Computed values

CaZrMn4Si4 (P4/mmm) was studied in r²SCAN, where its magnetization M equals 0.00 μB per atom.
Within r²SCAN, β-NaFeO2-type zinc germanium nitride is found to have a shear modulus μ of 104 GPa and an E-modulus of 262 GPa.
The (001) surface plane of AgCu2SbS4 (I-42m) was studied in r²SCAN, where its ionization potential equals 5.25 eV.
Within r²SCAN, PrZrIr (Pnma) is found to have a bulk modulus B0 of 92 GPa.
Within r²SCAN+rVV10, CaCd2S3 (Imm2) is found to have a magnetization M of 0.00 μB per atom.
Within r²SCAN, VMoB2 (Amm2) is found to have a mass density of 7.25 g/cm³, an energy above the convex hull of competing phases of -10 meV/atom, a cohesion energy of 6.41 eV per atom and an electronic DOS g(EF) of 0.44 per eV per atom.
Within strained cells' levels (r²SCAN, without spin-orbit coupling), TlCuPSe3 (P21/c) is found to have a valence-band deformation potential of 1.0 eV.
Hf2FeSi2 (C2/m) was studied in r²SCAN, where its largest site-resolved magnetic moment equals 1.52 μ_B, its μ0M equals 0.00 T, its magnitude of the spin polarisation P at the Fermi energy equals 0.00 % and its energy gain of the FM state over the most stable alternative spin configuration equals -67 meV per magnetic atom.
B2 MgRh was studied in r²SCAN+rVV10, where its mass density equals 7.23 g/cm³, its energy above the convex hull of competing phases equals -58 meV/atom, its cohesion energy equals 4.26 eV per atom and its electronic DOS g(EF) equals 0.44 per eV per atom.
carbon (C) (Immm) was studied in r²SCAN+rVV10, where its mass density equals 1.95 g/cm³, its energy above the convex hull of competing phases equals 426 meV/atom and its cohesion energy equals 7.28 eV per atom. Experimentally, it has a density of 2.25 g/cm³ (3D-polymerized body-centred orthorhombic, phase C, polycrystal, quenched from 13 GPa, 670 K, direct density measurement). Experimentally, C (phase not stated) has a cohesive energy of 717 kJ/mol, or 7.43 eV per atom (atomisation enthalpy).
BiAl(BO3)2 (C2) (gap: HSE06, wavelength: 589, thickness: 500) was studied in r²SCAN with independent particles and HSE06's gap, at long wavelengths, where its zero-frequency IPA refractive index n(0) equals 1.682 and its independent-particle birefringence Δn in the long-wavelength limit equals 0.096.
Li4V7O12 (C2/m) was studied in r²SCAN+U, where its mean atomic volume equals 9.5 Å3/atom.
Within r²SCAN, ScAg2 (I4/mmm) is found to have an electrical resistivity of a square nanowire 8 nm wide at 300 K (r2SCAN, with any SOC correction) of 22.8 μΩ cm, a Drude transport lifetime τtr at T = 300 K of 27.1 fs, a ρph(77 K) from Ziman's formula (r2SCAN, with any SOC correction) of 1.56 μΩ cm, a r2SCAN plasma frequency of 4.43 eV, a relative increase in electron-phonon resistivity with temperature at 300 K in r²SCAN (spin-orbit correction included, if any) of 0.359 % per K and a resistivity anisotropy ρ_max/ρ_min (r2SCAN, with any spin-orbit correction) of 1.09.
Within Boltzmann equation in the hybrid HSE06, Mg2VO3 (C2/m) (temperature: 300) is found to have an avg. phonon linewidth/frequency (300 K, BTE, HSE06) of 0.70 %.
Within Boltzmann equation in the hybrid HSE06, PbZn2SnN4 (Pmn21) is found to have a wave-like tunneling fraction of κL at 300 K from the Boltzmann transport equation with HSE06 of 0.40 %, a κL anisotropy (max/min) at 300 K from the HSE06 phonon BTE of 1.28, a lattice contribution to the thermal conductivity at 300 K, minimized over direction (Boltzmann equation, HSE06 hybrid functional) of 27.29 W/(m·K), an avg. phonon linewidth/frequency (300 K, BTE, HSE06) of 0.42 % and a directionally averaged HSE06 κL at 300 K of 31.3 W/(m·K).
Nb4SiC3 (P63/mmc) was studied in r²SCAN, where its mean atomic volume equals 12.6 Å3/atom.